Computed values

trigonal Ti3Nb3Al2C4 (P3m1, No. 156); PET-OMAD-S (machine-learned potential); ΔHf -0.75 eV/atom
tetragonal Co4Hf4Ge7 (I4/mmm, No. 139), (001)-plane biaxial strain: -1%; PET-OMat-S (machine-learned potential); elastic strain energy 3.324 meV/atom; ⟨σ∥⟩ (tension positive) -3.581 GPa